- clean Ge(100)-p(2×2) buckled-dimer surface after addition of 15.6 F atoms per nm², recoil ejection of GeF3 from the surface, T = 0 K, supercell area 1.28 nm², one trajectory following a 3.807 eV outward normal recoil of the whole GeF3 species, with its Ge atom 1.12 Å deeper than the topmost atom and 1 Ge–Ge bond to the surface: r²SCAN molecular dynamics largest slab-atom displacement at the moment the ejected GeF3 comes clear 0.94 angstrom